Simulation summary

NaMoO2(PO4) [P21/c]; DFT-r2SCAN; energy above hull 0.0 meV/atom; cohesive energy 5.30 eV/atom; density 3.55 g/cm³